* MoH2Cp adsorbed on Si-terminated tetragonal MoSi2(112): rev-vdW-DF2 (remark: some starts fell apart, so it may be short-lived) nearest-neighbour Mo_ads–Si_surf distance 2.58 angstrom, shortest Mo(adsorbate)–Mo(surface) bond length 3.23 angstrom, nearest-neighbour H_ads–Si_surf distance 1.73 angstrom, nearest-neighbour H_ads–Mo_surf distance 1.92 angstrom, largest Mo-C bond length inside the adsorbate 2.35 angstrom, r_max(C–C), adsorbate-internal bonds 1.44 angstrom
* Mo((CH3)3CN)2(N(CH3)2)2 adsorbed on Si-terminated Mo5Si3(110): rev-vdW-DF2 (remark: some starts fell apart, so it may be short-lived) nearest-neighbour Mo_ads–Si_surf distance 2.60 angstrom, nearest-neighbour N_ads–Si_surf distance 1.94 angstrom, r_max(C–C), adsorbate-internal bonds 1.54 angstrom, largest Mo-N bond length inside the adsorbate 2.27 angstrom, largest C-N bond length inside the adsorbate 1.49 angstrom
* Mo((CH3)3CN)2(CH3NCH2)(N(CH3)2) adsorbed on Mo(110) precovered with 14.3 Si per nm², in-plane cell area 1.75 nm²: rev-vdW-DF2 (remark: the surface itself rearranges; an adsorbed state may be short-lived) nearest-neighbour Mo_ads–Si_surf distance 2.47 angstrom, nearest-neighbour C_ads–Si_surf distance 1.91 angstrom, nearest-neighbour N_ads–Si_surf distance 1.77 angstrom, largest Mo-N bond length inside the adsorbate 2.33 angstrom, largest C-N bond length inside the adsorbate 1.53 angstrom, r_max(C–C), adsorbate-internal bonds 1.55 angstrom